| crystal | symmetry | theory | remark | result |
|---|---|---|---|---|
| Ni4Cu3CaO12 | Im-3 | r2SCAN meta-GGA | - | largest atomic moment 0.75 μB; magnetisation 0.19 T; size of the spin polarisation at Fermi level 100 %; lead of parallel spins over the best other order 54 meV per magnetic atom |
| BaSr7MnTi7O24 | R3m | r2SCAN meta-GGA | - | largest atomic moment 2.45 μB; magnetisation 0.00 T; lead of parallel spins over the best other order -2 meV per magnetic atom |
| murdochite-type MnNi6O8 | - | r2SCAN+U | the magnetic order is undecided | largest atomic moment 2.67 μB; magnetisation 0.24 T; lead of parallel spins over the best other order -93 meV per magnetic atom |
| Ni7Fe | Fm-3m | r2SCAN meta-GGA | - | largest atomic moment 3.13 μB; magnetisation 1.09 T; size of the spin polarisation at Fermi level 67 %; lead of parallel spins over the best other order 61 meV per magnetic atom |
| Sm4InSe2 | Cmcm | r2SCAN+rVV10 | 4f moments left out; the magnetic order is undecided | largest atomic moment 0.08 μB; magnetisation 0.05 T; size of the spin polarisation at Fermi level 12 % |
| Al5Mn | R-3c | r2SCAN meta-GGA | - | largest atomic moment 3.08 μB; magnetisation 0.00 T; size of the spin polarisation at Fermi level 0.00 %; lead of parallel spins over the best other order -134 meV per magnetic atom |
| Fe3Mo2Si | P63/mmc | r2SCAN meta-GGA | - | largest atomic moment 2.48 μB; magnetisation 1.13 T; size of the spin polarisation at Fermi level 9 %; lead of parallel spins over the best other order 15 meV per magnetic atom |
| La8PbBi5 | I-4 | r2SCAN+rVV10 | - | largest atomic moment 0.27 μB; magnetisation 0.11 T; size of the spin polarisation at Fermi level 51 %; lead of parallel spins over the best other order 12 meV per magnetic atom |
| V4NaO8 | Cm | r2SCAN+U | - | largest atomic moment 1.38 μB; magnetisation 0.40 T; lead of parallel spins over the best other order 4 meV per magnetic atom |
| VSnO4 | I41md | r2SCAN meta-GGA | the magnetic order is undecided | largest atomic moment 0.83 μB; magnetisation 0.18 T; lead of parallel spins over the best other order -2 meV per magnetic atom |
| AgPbF6 | P-1 | r2SCANh | - | largest atomic moment 0.64 μB; magnetisation 0.00 T; lead of parallel spins over the best other order -3 meV per magnetic atom |
| Ti4Al3 | I4/mmm | r2SCAN+rVV10 | - | largest atomic moment 0.68 μB; magnetisation 0.00 T; size of the spin polarisation at Fermi level 0.00 %; lead of parallel spins over the best other order -33 meV per magnetic atom |